According to r²SCAN+D3(BJ)-ATM, CsRbAu₂F₈ (Imm2, orthorhombic) (remark: doubtful: the cell and its end members may not have kept one structure) has a ΔH_mix relative to CsAuF₄ (Immm) and RbAuF₄ (Immm) of 3.785 meV atom⁻¹.